Ba3SiSe5 (Pnma): calculated and measured properties

Density. Calculations give 5.1 g/cm³ with r2SCAN+rVV10. Measurements give 5.035 g/cm³ (orthorhombic, calculated from X-ray cell).

Band gap. Calculations give 3.10 eV with HSE06 and 2.62 eV with r2SCAN+rVV10. In the lab it is 2.58 eV (orthorhombic).